DFT results

According to PET-OMat-S (machine-learned potential), Sn2Si4GeC (space group Pm) has an E_f of 0.3 eV per atom. According to HLE17, La substituting for Ba in BaPbSn2O6 (space group Pmm2) (1 in 4) has a calculated largest spacing between adjacent energy levels near the Fermi level of 1.359 eV and a calculated HOMO-LUMO gap of 0.000 eV. At the r²SCAN+D3(BJ)-ATM level, carbon substituting for oxygen (CO) in NbO (niobium monoxide) (space group Pm-3m) (1/12 substitution) shows an energy of substitution of 4.3 eV. At the BEEF-vdW level, In4GaAs5 (space group I-4m2) shows a calculated HOMO-LUMO gap of 0.000 eV. According to HSE06 hybrid DFT, a (11-20)-oriented LaYPS surface (space group R3m) (4.0 Å thick) has a work function φ of 2.4 eV. At the HLE16 level, a neutral Si vacancy (site 1 of 2) in Sn3Si4Ge7 (space group R3) (28-atom cell) (remark: doubtful: the moment doesn't fit the electron count, so bands are partly filled on this k-mesh) shows a net μ_spin per cell of 0.907 Bohr magnetons and a largest local spin magnetic moment μ_spin of 0.309 Bohr magnetons. According to PET-OMat-S (machine-learned potential), Sr4FeCo3N8 (space group Cm) has a bulk modulus K of 90 GPa. According to HSE06 hybrid DFT, a neutral Ti vacancy (site 2 of 4) in Ti2CuAl (space group P3m1) (32-atom cell, from the pure elements) (remark: doubtful: it includes the strain energy of another functional's geometry) has an E_f of 1.8 eV. According to SOGGA11, Cu8Ni4In3Sn (space group I4mm) has a DOS within ~0.4 eV of EF of 0.448 states/eV per atom. According to HSE06 hybrid DFT, the neutral tungsten vacancy (VW) (next to 2 Nb and 6 W) in NbW5Mo2 (space group C2/m) (supercell of 24 atoms) has a DOS within ~0.4 eV of EF of 0.447 states/eV per atom. According to HSE06 hybrid DFT, a (100)-oriented Hg5S2Se2Te surface (space group I-4m2) (4.3 Å thick) has an ionization potential (IP) of 5.6 eV. According to r²SCAN+rVV10, the neutral tantalum vacancy (VTa) in TaWCr2 (space group Fm-3m) (supercell of 32 atoms) has a DOS within ~0.4 eV of EF of 0.767 states/eV per atom.